First-principles data

At the r2SCAN+SOC level, ScTaCo4 (F-43m) shows an orbital moments (spins along a, Sc) of -0.019 μB and an orbital moments (spins along a, Co) of 0.081 μB.
At the r2SCAN+U level, MgMn$_3$TiO$_8$ (magnesium manganese titanium oxide) (Cm, monoclinic) shows a quadrupole coupling size (Ti) of 30.6 MHz and a highest NQR line (Ti) of 6.17 MHz.